r2SCAN run on Au6 Sc5 Zr1 (Immm, No. 71) finished: d ln M/d ln V = -0.24, bulk modulus of elasticity = 118 GPa